Computed values

At the GGA-PBE level, a neutral aluminum vacancy (VAl) (next to 10 Al and 2 Mg) in MgAl₃ (Cmmm) (32-atom simulation cell, Al-rich chemical potentials) (remark: doubtful: it includes the strain energy of another functional's geometry) shows a defect formation energy of 0.84 eV.

At the rVV10 level, a neutral sulfur vacancy (VS) (site 2 of 3) in Mo₂S₃Se (P3m1) (24-atom supercell, referenced to the pure elements) (remark: doubtful: it includes the strain energy of another functional's geometry) shows a defect formation energy of 2.93 eV.